DFT results

| Compound | System | Theory | Remark | Segregation energy of the most favorable segregation site, with respect to an interstitial site in bulk IrAl (negative for binding) [eV] |
|---|---|---|---|---|
| F in an interstitial site of the Σ3 (112)[1-10] symmetrical tilt boundary in CsCl-structured IrAl | solute coverage of one atom per 0.88 nm² | r2SCAN meta-GGA | not checked against measurements | -2.43 |
| interstitial F at the metastable form of the coincidence interface of IrAl(110) with O-terminated α-quartz SiO2(0001) | one solute atom per 1.27 nm², matched at 10:6 surface cells, rotated by 0°, SiO2 strained by 1.4% and -0.6% | RPBE | not checked against measurements; an idealized interface, with no sites tried inside the SiO2; the partner has distorted; the clean interface may be only metastable | -5.49 |
| N in an interstitial site at the commensurate IrAl(110)/TaN(0001) interface, TaN in the WC-type structure with Ta termination | one solute atom per 1.14 nm², with TaN strained -0.4% and -4.2% to fit a 9:16 surface-cell match at 5.9° rotation | r2SCAN meta-GGA | not checked against measurements; an idealized interface, with no sites tried inside the TaN | -3.92 |